DFT results

* AlSiAsSe(0001) slab (P-3m1): r2SCAN+rVV10 semi-local DFT ionization potential (IP) 4.32 eV, electron affinity E_ea calculated with a semilocal XC functional 3.88 eV